DFT results

## gaseous MnF2⁻, quintet, anion of: manganese difluoride
ωB97X-D3(BJ) results
Hirshfeld charge of the manganese atom: -0.15 e
Hirshfeld partial charge on each fluorine atom: -0.43 e
Hirshfeld spin population ρ_spin(Mn): 3.89
Hirshfeld spin population on each F atom: 0.06